1. trimethylgallium molecule adsorbed on the bare (100) surface of TiN, coverage 0.86 per nm², intact: vdW-DF2 (remark: the same calculation in r2SCAN+rVV10 missed its lab check) adsorption energy (negative if bound) -0.80 eV
2. B2H6/NiSi(010) adsorption system, bare substrate, Pnma axes with b < a and b < c, coverage 0.89 per nm², intact: vdW-DF2 (remark: not checked against measurements; the thin slab distorts; the surface is metastable, as it has a lower form; at best metastable, as a reacted form is lower in r2SCAN+rVV10; a bond of the surface opens) adsorption energy (negative if bound) 0.15 eV
3. PH3 on θ-TaN(0001) with a full NH layer in place of the next N layer, coverage 1.12 per nm², intact: rev-vdW-DF2 (remark: not checked against measurements; an idealized termination) adsorption energy (negative if bound) -0.20 eV
4. SiCl2 on amorphous HfO2 with 6.7 OH/nm², coverage 0.84 per nm², intact: rev-vdW-DF2//r²SCAN+rVV10 (remark: not checked against measurements; one small patch, and a learned potential made the glass; a bond of the surface opens) adsorption energy (negative if bound) -1.76 eV
5. SiH2Cl2 on free-standing monolayer MoS2 with 1/16 of the top-layer S atoms removed, coverage 0.72 per nm², intact: ωB97M-V//r²SCAN+rVV10 (remark: not checked against measurements) adsorption energy (negative if bound) -0.47 eV
6. BuNH2 adsorbed on Co(0001), with a full layer of H in fcc hollows, coverage 1.19 per nm², intact: r²SCAN+rVV10 (remark: not checked against measurements) adsorption energy (negative if bound) -0.59 eV
7. NH2 on clean Si0.5Ge0.5(100), p(2×2) reconstruction with asymmetric (buckled) dimers, coverage 0.82 per nm², intact: r²SCAN+rVV10 (remark: this method missed its lab check; one random arrangement of the alloy) adsorption energy (negative if bound) -3.58 eV
8. SiH3CH3 adsorbed on Si/Ti-terminated Ti5Si3(0001): rev-vdW-DF2 (remark: this method missed its lab check; the program warned about an electronic state) adsorption energy E_ads (negative = bound) -2.50 eV, ΔE_f (vs. CH4(g), SiH4(g), H2(g)) -2.25 eV
9. Hf(OiPr)4 adsorbed on Mo(110), with half a layer of O in threefold hollows (2×1), coverage 0.55 per nm², intact: r²SCAN+rVV10 (remark: not checked against measurements; counts from the monomer, though the vapour can be largely dimers) adsorption energy (negative if bound) -3.24 eV
10. Co2(CO)8 adsorbate on a clean CoSi2(111) substrate ending in a Si/Co/Si trilayer, coverage 0.91 per nm², intact: r²SCAN+rVV10 (remark: not checked against measurements; at best metastable, as a reacted form is lower in r2SCAN+rVV10) adsorption energy (negative if bound) -1.20 eV
11. PCl3/Si(100)-p(2×2), clean surface with buckled dimers, coverage 0.85 per nm², intact: ωB97M-V//r²SCAN+rVV10 (remark: the same calculation in r2SCAN+rVV10 missed its lab check; at best metastable, as a reacted form is lower in r2SCAN+rVV10) adsorption energy (negative if bound) -0.99 eV
12. RuCp2 adsorbed on bare InP(110), coverage 0.68 per nm², intact: r²SCAN+rVV10 (remark: this method missed its lab check) adsorption energy (negative if bound) -0.78 eV
13. SiH4 on the α-cristobalite SiO2(101) facet with 4.9 Cl atoms per nm², coverage 0.61 per nm², intact: RPBE-D3//r²SCAN+rVV10 (remark: not checked against measurements) adsorption energy (negative if bound) -0.19 eV
14. PhSH adsorbed on amorphous Si2N2O with 1.7 NH2, 3.4 OH and 3.4 NH per nm², coverage 0.85 per nm², intact: RPBE-D3//r²SCAN+rVV10 (remark: not checked against measurements; one small patch, and a learned potential made the glass; the surface is metastable, as it has a lower form) adsorption energy (negative if bound) -0.73 eV
15. Ir(CH2CHCH2)(CO)3 adsorbed on Ir(211): rev-vdW-DF2 (remark: this method missed its lab check; some starts fell apart, so it may be short-lived) adsorption energy E_ads (negative = bound) -3.98 eV, formation energy w.r.t. Ir(s) + CH4(g) + H2O(g) + H2(g) 5.73 eV
16. Ni(acac)2 adsorbed on α-Al2O3(0001), hydroxylated to 15.3 bridging OH per nm², coverage 0.73 per nm², intact: rev-vdW-DF2//r²SCAN+rVV10 (remark: not checked against measurements) adsorption energy (negative if bound) -1.49 eV
17. N2 surface species on a NbSi2(10-12) slab with silicon termination: r²SCAN+rVV10//rev-vdW-DF2 (remark: the same calculation in rev-vdW-DF2 missed its lab check) adsorption energy E_ads (negative = bound) -0.45 eV, formation energy referenced to gas-phase NH3 and H2 1.54 eV
18. SiH3Cl adsorbed on Si-terminated ZrSi2(021) (axes c < a < b): r²SCAN+rVV10//rev-vdW-DF2 (remark: the same calculation in rev-vdW-DF2 missed its lab check) adsorption energy E_ads (negative = bound) -0.50 eV, ΔE_f (vs. SiH4(g), HCl(g), H2(g)) -1.29 eV
19. HNMe2 adsorbed on AlN(0001), with NH2 on three in four of the top Al atoms and NH3 on the rest, coverage 1.00 per nm², intact: ωB97M-V//r²SCAN+rVV10 (remark: not checked against measurements; the slab has an unscreened polarization field) adsorption energy (negative if bound) -0.49 eV
20. AlCl3 on wurtzite ZnO(0001) fluorinated with 5.6 nm⁻² bridging F, coverage 0.92 per nm², intact: rev-vdW-DF2//r²SCAN+rVV10 (remark: not checked against measurements; partly dissociated, with a bond stretched by over 18%; the slab has an unscreened polarization field; counts from the monomer, though the vapour can be largely dimers; at best metastable, as a reacted form is lower in r2SCAN+rVV10; a bond of the surface opens) adsorption energy (negative if bound) -3.25 eV
21. aniline adsorbed on bare β-Si3N4(0001), coverage 0.67 per nm², intact: r²SCAN+rVV10 (remark: not checked against measurements; the surface is metastable, as it has a lower form) adsorption energy (negative if bound) -4.16 eV
22. EtCOOH adsorbed on hydroxylated anatase TiO2(001), with 4.7 terminal OH per nm², coverage 0.78 per nm², intact: HSE06-D3//r²SCAN+rVV10 (remark: not checked against measurements; the real surface's reconstruction is left out) adsorption energy (negative if bound) -0.82 eV
23. Rh(Me-amd)(CO)2 adsorbed on Rh(111), Me-amd: N,N'-dimethylacetamidinate: rev-vdW-DF2 (remark: this method missed its lab check) adsorption energy E_ads (negative = bound) -3.56 eV, formation energy (reference states: Rh(s), CH4(g), NH3(g), H2O(g), H2(g)) 5.60 eV
24. CO surface species on a NiSi2(111) slab with silicon termination: rev-vdW-DF2 (remark: this method missed its lab check) adsorption energy E_ads (negative = bound) -0.26 eV, ΔE_f (vs. CH4(g), H2O(g), H2(g)) 2.49 eV